Relaxed structures from a DFT study of Cu on Ga's site next to Ga on As's site in GaAs (F-43m)

They can include metastable forms, forms that only their symmetry keeps from distorting, and reference structures, such as a clean host or a free molecule. Many lattices were held, and may come from another functional. Learned potentials proposed many of the starting structures, and made any amorphous part.

A supercell with the defect (107 As, 1 Cu and 108 Ga atoms, charge -2), relaxed in r2SCAN:
216
Lattice="0 0 -17.0037 17.0042 0 0 0 -17.0043 0" pbc="T T T"
Ga 14.169 -8.501 -16.998
Ga 11.334 -5.672 -16.998
Ga 16.983 -5.656 -16.99
Ga 14.174 -2.858 -16.984
As 1.364 -15.64 -15.639
As 7.064 -15.602 -15.602
As 12.75 -15.585 -15.584
As 4.233 -12.778 -15.605
As 9.912 -12.756 -15.588
As 15.585 -12.752 -15.585
As 1.417 -9.919 -15.588
As 7.08 -9.926 -15.589
As 12.749 -9.922 -15.585
As 4.253 -7.086 -15.585
As 9.915 -7.09 -15.585
As 15.583 -7.096 -15.576
As 1.425 -4.29 -15.559
As 7.085 -4.252 -15.585
As 12.737 -4.257 -15.573
As 4.209 -1.463 -15.629
As 9.918 -1.417 -15.587
As 15.536 -1.411 -15.55
Ga 0.008 -14.194 -14.193
Ga 5.658 -14.18 -14.18
Ga 11.333 -14.173 -14.173
Ga 2.832 -11.349 -14.18
Ga 8.498 -11.34 -14.171
Ga 14.173 -11.336 -14.168
Ga 5.664 -8.505 -14.174
Ga 11.337 -8.502 -14.167
Ga 17 -8.506 -14.166
Ga 2.828 -5.681 -14.154
Ga 8.501 -5.666 -14.169
Ga 14.168 -5.671 -14.167
Ga 5.649 -2.823 -14.189
Ga 11.329 -2.837 -14.164
Ga 17 -2.839 -14.189
Ga 2.817 -0.016 -14.217
Ga 8.491 -0.002 -14.178
Ga 14.149 -0.004 -14.146
As 4.236 -15.602 -12.774
As 9.913 -15.588 -12.756
As 15.585 -15.585 -12.751
As 1.412 -12.76 -12.76
As 7.079 -12.758 -12.759
As 12.751 -12.754 -12.753
As 4.249 -9.926 -12.758
As 9.917 -9.921 -12.753
As 7.084 -7.088 -12.754
As 4.253 -4.252 -12.752
As 15.586 -4.252 -12.751
As 1.414 -1.419 -12.76
As 7.081 -1.42 -12.757
As 15.585 -9.919 -12.747
As 1.415 -7.098 -12.741
As 12.752 -7.086 -12.746
As 9.917 -4.253 -12.746
As 12.736 -1.419 -12.736
Ga 2.832 -14.179 -11.347
Ga 8.499 -14.171 -11.34
Ga 14.173 -14.168 -11.335
Ga -0.001 -11.338 -11.337
Ga 5.667 -11.34 -11.34
Ga 11.337 -11.336 -11.335
Ga 2.832 -8.51 -11.335
Ga 8.502 -8.501 -11.335
Ga 14.173 -8.497 -11.328
Ga 0 -5.667 -11.333
Ga 5.669 -5.666 -11.337
Ga 11.341 -5.665 -11.328
Ga 2.831 -2.833 -11.34
Ga 8.501 -2.832 -11.337
Ga 14.172 -2.835 -11.331
Ga 0.001 -0.004 -11.339
Ga 5.66 -0.002 -11.347
Ga 11.327 0.001 -11.331
As 1.417 -15.587 -9.92
As 7.082 -15.588 -9.926
As 12.75 -15.585 -9.921
As 4.249 -12.756 -9.926
As 9.918 -12.753 -9.92
As 15.586 -12.746 -9.918
As 1.416 -9.918 -9.918
As 7.085 -9.921 -9.921
As 12.753 -9.917 -9.916
As 4.253 -7.09 -9.923
As 9.922 -7.085 -9.916
As 15.587 -7.078 -9.908
As 7.092 -4.253 -9.921
As 12.76 -4.251 -9.907
As 1.417 -4.25 -9.916
As 4.251 -1.417 -9.92
As 9.921 -1.419 -9.918
As 15.588 -1.417 -9.916
Ga 14.169 -16.999 -8.5
Ga 5.665 -14.173 -8.506
Ga 11.338 -14.168 -8.5
Ga 17 -14.167 -8.505
Ga 2.833 -11.334 -8.509
Ga 8.503 -11.336 -8.501
Ga 14.173 -11.328 -8.495
Ga 0.004 -8.493 -8.492
Ga 5.67 -8.502 -8.501
Ga 11.343 -8.495 -8.495
Ga 2.84 -5.671 -8.504
Ga 8.51 -5.665 -8.497
Ga 14.192 -5.646 -8.471
Ga 0.007 -2.828 -8.485
Ga 5.674 -2.837 -8.509
Ga 11.344 -2.828 -8.494
Ga 2.829 -0.006 -8.494
Ga 8.508 0.001 -8.511
As 4.254 -15.585 -7.088
As 9.917 -15.585 -7.088
As 15.585 -15.578 -7.096
As 7.085 -12.754 -7.087
As 1.416 -12.74 -7.098
As 12.753 -12.748 -7.085
As 4.253 -9.922 -7.089
As 9.922 -9.917 -7.085
As 15.588 -9.908 -7.076
As 1.419 -7.073 -7.074
As 7.092 -7.086 -7.086
As 12.762 -7.077 -7.076
As 4.264 -4.257 -7.101
As 9.931 -4.251 -7.079
As 1.421 -1.415 -7.071
As 7.102 -1.42 -7.102
As 12.761 -1.415 -7.077
As 15.606 -4.231 -7.044
Ga 11.338 -17 -5.669
Ga 16.982 -16.994 -5.656
Ga 2.83 -14.153 -5.683
Ga 8.503 -14.168 -5.666
Ga 14.169 -14.17 -5.669
Ga 0.001 -11.334 -5.665
Ga 5.67 -11.336 -5.666
Ga 11.343 -11.328 -5.665
Ga 2.84 -8.501 -5.669
Ga 8.51 -8.497 -5.665
Ga 5.671 -5.671 -5.67
Ga 2.853 -2.858 -5.663
Ga 8.507 -2.835 -5.666
Ga 5.693 -0.004 -5.689
Ga 14.194 -8.469 -5.645
Ga 0.07 -5.604 -5.607
Ga 11.368 -5.646 -5.646
Ga 14.226 -2.762 -5.612
As 1.426 -15.559 -4.294
As 7.087 -15.585 -4.254
As 12.742 -15.578 -4.254
As 4.253 -12.752 -4.253
As 15.588 -12.753 -4.25
As 9.92 -12.746 -4.253
As 7.091 -9.919 -4.253
As 12.762 -9.908 -4.25
As 4.261 -7.096 -4.255
As 9.931 -7.078 -4.251
As 7.087 -4.252 -4.252
As 4.288 -1.411 -4.303
As 1.417 -9.916 -4.25
As 15.608 -7.04 -4.23
As 1.455 -4.167 -4.174
As 12.794 -4.23 -4.232
As 9.922 -1.417 -4.25
As 15.66 -1.387 -4.178
Cu 16.862 -2.977 -2.975
Ga 14.182 -16.994 -2.856
Ga 2.847 -5.656 -2.855
Ga 2.739 -0.108 -2.907
Ga 5.645 -14.194 -2.826
Ga 11.333 -14.167 -2.838
Ga 17.002 -14.193 -2.837
Ga 2.831 -11.34 -2.833
Ga 8.501 -11.338 -2.835
Ga 14.173 -11.334 -2.833
Ga 0.006 -8.485 -2.828
Ga 5.672 -8.506 -2.838
Ga 11.346 -8.493 -2.83
Ga 8.505 -5.667 -2.834
Ga 14.231 -5.604 -2.764
Ga 5.649 -2.839 -2.838
Ga 11.353 -2.828 -2.827
Ga 8.499 -0.004 -2.833
As 4.199 -15.639 -1.47
As 9.918 -15.587 -1.417
As 15.544 -15.56 -1.409
As 1.414 -12.761 -1.42
As 7.078 -12.759 -1.422
As 12.74 -12.741 -1.418
As 4.25 -9.919 -1.418
As 9.92 -9.918 -1.418
As 15.589 -9.916 -1.417
As 1.419 -7.069 -1.415
As 7.097 -7.098 -1.419
As 12.764 -7.074 -1.415
As 4.279 -4.29 -1.409
As 9.922 -4.25 -1.417
As 15.662 -4.168 -1.377
Ga 1.391 -1.442 -1.443
As 7.078 -1.419 -1.42
As 12.767 -1.415 -1.414
Ga 2.744 -2.884 -0.09
Ga 16.932 -0.108 -0.095
Ga 2.815 -14.222 -0.019
Ga 8.491 -14.179 -0.002
Ga 14.156 -14.154 -0.005
Ga 0.001 -11.34 -0.003
Ga 5.658 -11.349 -0.003
Ga 11.329 -11.334 -0.002
Ga 2.828 -8.493 -0.006
Ga 8.503 -8.51 -0.002
Ga 5.684 -5.681 -0.006
Ga 8.498 -2.833 -0.003
Ga 5.621 -0.016 -0.017
Ga 11.344 -0.006 -0.005
